First-principles data

formula	case	method	CBM depth below vacuum [eV]
LiInSi2O6 pyroxene(001) slab	10.1 Å thick layer	vdW-DF-C09	4.5